Simulation summary

At the RPBE on rescaled rev-vdW-DF2 geometries level, inward migration of C at the PtSi(011) surface with Si termination (axes b < a < c, 1.3 C atoms/nm², from its most stable site up to 2.37 Å deep to that 2.37 to 4.73 Å deep) (remark: not checked against measurements; a host atom moved far off its site) shows an overall classical barrier height (ZPE excluded) of 0.89 eV.
At the one-shot HSE06 on r2SCAN+rVV10 orbitals and geometries level, an isolated slab with 6 metal-atom layers built from bulk ferroelectric Pca21 Hf<sub>0.5</sub>Zr<sub>0.5</sub>O<sub>2</sub> in the (001) orientation (slab with 4 H<sub>2</sub>O taken up per side in a 26 Å² cell, c as the polar axis, Hf planes alternating with Zr planes, positive/negative faces defined as cut) (remark: not checked against measurements; the film left that phase as it relaxed, and what it became depends on the search) shows a surface excess energy per unit area relative to the parent crystal and gaseous H<sub>2</sub>O at 0 K, averaged over both sides of -0.798 J/m^2 and an E − E<sub>ref</sub> (ref.: bulk monoclinic P21/c with isolated H<sub>2</sub>O at 0 K) of -152.9 meV per cation.
At the ωB97M-V//ωB97X-D3(BJ) level, gaseous V(O)Me (name: methyloxovanadium) shows a ΔE<sub>relax</sub> (cation, neutral geometry → cation geometry) of -0.38 eV and an energy change of the anion on relaxation from the neutral geometry of -0.09 eV.
At the a collision-limit estimate on r2SCAN-D4//PBE0-D3(BJ) level, the gas-phase reaction AsMe2(vinyl) → AsMe2 + vinyl (remark: not checked against measurements) shows a log₁₀ of the upper-bound high-pressure-limit rate coefficient in s⁻¹ at 200 °C of -12.1, a log₁₀ of the upper-bound high-pressure-limit rate coefficient in s⁻¹ at 300 °C of -6.6 and a log₁₀ of the upper-bound high-pressure-limit rate coefficient in s⁻¹ at 400 °C of -2.8.
According to ωB97X-D3(BJ), gaseous SnCl2(NHMe2)⁻ (doublet, anion of: dichloro(dimethylamine)tin) has a maximum Hirshfeld atomic spin population for Cl of 0.05 and a Hirshfeld spin population on the dimethylamine ligand of 0.07.
According to r²SCAN, an O atom (bonded to 3 In; 3.92 Å from the defect) at an O vacancy holding one H (charge +1; as H on metal; the missing O was bonded to 2 In and 1 Ga; nearest metals Ga at 1.6 Å, In at 2.2 Å, In at 2.6 Å, In at 3.2 Å and In at 3.6 Å) in a-InGaZnO (In:Ga:Zn = 3:1:1) (remark: such values missed their lab check; a learned potential made the glass) has a nuclear quadrupole coupling constant C_Q of ¹⁷O of -2.15 MHz and a quadrupolar asymmetry parameter η<sub>Q</sub> of 0.55.
According to DLPNO-CCSD(T)/CBS//B3LYP-D4 plus ωB97M-V/SMD solvation, the breaking of the Ga-P bond in a cluster model of GaP, Ga(OH)<sub>2</sub>(H<sub>2</sub>O)-PH<sub>2</sub>, on reaction with HCl in the aqueous phase (3 extra explicit H2O, [preassociated etchant] = 1 M, via initial coordination of the entering group to the metal) (remark: this method missed its lab check; the vibrations don't confirm a saddle; includes the metal's uptake of water; the metal may hold too few waters) has a Gibbs free energy of the first transition state (Ga-Cl bond formation) relative to the separated reactants at 25 °C of -9.3 kJ/mol.
According to rev-vdW-DF2, interstitial hydrogen just below the copper (100) surface (1.7 H atoms/nm², lowest-energy site 2.15–4.3 Å below the surface) has a maximum displacement of the host atoms of 0.08 Å and a host deformation energy of 0.07 eV.
According to PBE0-D3(BJ)//ωB97X-D3(BJ), the gas-phase dissociation HfCl2(NH3) → HfCl2 + NH3 (remark: not checked against measurements) has a D_0 of 0.88 eV.
At the ωB97M-V//r2SCAN+rVV10 level, the reaction MoCl5 → MoCl4* + Cl* (with one of the surface's O pulled off it and onto the Mo in the product's settled form) on amorphous Ta<sub>2</sub>O<sub>5</sub> film surface with an areal OH density of 4.7/nm² (1.27 nm² of surface per supercell) (remark: not checked against measurements; one patch of a glass that a learned potential made; other bonds change too; the slab has a lower form) shows an energy change from isolated reactants to adsorbed products, surface annealed of -3.10 eV.
According to transition-state theory on RPBE//r2SCAN+rVV10, the etch step H2O2(g) → H2O (near the surface, with no covalent bond to it) + O (on its neighbour Si and the site's own Si), with the surface's Si-Si (the named bond) parted (the first reaction of H2O2 near the Si-Si back bond of (*Si)2SiF2; once the site has reacted with 1 HF) on Si(100)-(2×1) surface with every surface dimer terminated by one H per atom (periodic surface cell, 1.18 nm² in area) (remark: r2SCAN+rVV10 missed its lab check on barriers; another bond may react more easily) has a log10 of the rate per empty site in s⁻¹ for gas-phase reactant at 1 Torr crossing the barrier at 25 °C of -9.0, a log10 of the rate per empty site in s⁻¹ for gas-phase reactant at 1 Torr crossing the barrier at 250 °C of -4.3 and a log10 of the rate per empty site in s⁻¹ for gas-phase reactant at 1 Torr crossing the barrier at 600 °C of -1.6.
According to r²SCAN, the carbon–hydrogen complex (C<sub>S</sub>–H<sub>i</sub>) in tungstenite (WS<sub>2</sub>) (#194) (polytype 2H, measured unit-cell dimensions, charge q = -1) has an average Bader charge of 4 S atoms 4.5 Å from the defect center of -0.71 e.
At the r2SCAN + T-matrix and Boltzmann transport level, interstitial B in C (Fd-3m) (neutral, 1 unpaired electron, 1e20 defects/cm³, 300 K, relaxation-time approximation) (remark: this method missed its lab check; leaves out scattering by the defect's spin or reorientation) shows a vibrational frequency below which modes carry 50% of the phonon heat flux of 5.4 THz and a mean free path below which phonons carry 50% of the heat of 1800 nm.
At the r²SCAN level, a Ga atom (bonded to 4 O; 2.89 Å from the defect) at an O vacancy (charge +2; the missing O was bonded to 1 In, 1 Ga and 1 Zn; nearest metals In at 2.6 Å, Zn at 2.7 Å, Zn at 2.8 Å, Ga at 2.9 Å and In at 3.1 Å) in amorphous InGaZnO4 (cooled at 270 K/ps) (remark: not checked against measurements; a learned potential made the glass; includes a lasting rearrangement of the glass; without the cell's charged background, about 0.2 eV higher per unit of positive charge; with the core hole its sign may differ) shows an initial-state Ga 1s binding energy relative to the average for gallium in the defect-free film of 0.12 eV and a Ga 1s binding energy shift in the initial-state approximation, relative to the same atom without the defect of 0.31 eV.
According to GGA-PBEsol, t-phase HfO<sub>2</sub> (P42/nmc) with 3.12% Ca (cation-site basis) and 1.56% compensating O vacancies (O-site basis) (lattice-matched to the polar phase's (111) plane under -2% biaxial strain, own minimum-energy orientation, cation disorder from a single Hf<sub>31</sub>CaO<sub>63</sub> SQS) (remark: not checked against measurements; the tetragonal cell is distorted, and is tetragonal only on average; the atoms moved further after the cell was relaxed, which leaves some stress) has a smallest of the three pseudocubic lattice parameters of 5.103 Å, an intermediate edge length of the pseudocubic cell of 5.104 Å and a longest pseudocubic lattice parameter of 5.240 Å.
According to PBEsol (partly with r2SCAN force constants) + T-matrix and Boltzmann transport, interstitial B in zinc-blende AlAs (F-43m) (charge +1, no free-carrier scattering) (remark: the same calculation in r2SCAN missed its lab check on dopants that give free carriers; the defect's scattering is probably a little low; from a small supercell, whose images affect the defect strongly; rough, as a distortion around the defect is nearly unstable; rough, as it relaxed to another structure than r2SCAN's; that move may be an artifact of one k-point) has a phonon thermal conductivity at 300 K and a defect density of 1 × 10¹⁷ cm⁻³ of 69.8 W/(m K), a lattice thermal conductivity at 300 K for a defect concentration of 1 × 10¹⁸ cm⁻³ of 66.8 W/(m K), a k<sub>L</sub> (300 K, defect conc. 1e19 cm⁻³) of 54.3 W/(m K), a κ<sub>ph</sub> (T = 300 K, N<sub>def</sub> = 1 × 10²⁰ cm⁻³) of 26.6 W/(m K) and a lattice thermal conductivity at 300 K for a defect concentration of 1 × 10²¹ cm⁻³ of 8.97 W/(m K).